Compound	System	Method	Remark	co-adsorption energy of both molecules before reaction, negative if bound [eV]	Reaction energy from separated reactants to separated products [eV]	net energy change for adsorption plus surface reaction, starting from separated reactants and excluding product desorption [eV]	E_des of both gaseous products [eV]
α-cristobalite SiO2(101) with 4.9 single silanols per nm²	reaction O-H* + SiMe3(NHSiMe3) + H2O → O-SiMe3* + SiMe3(NH2) + H2O (first ligand exchange), 1.63 nm² cell	HSE06-D3(BJ)//r2SCAN+rVV10 with a ωB97M-V cluster correction	not checked against measurements	-1.60	-0.83	-2.40	1.58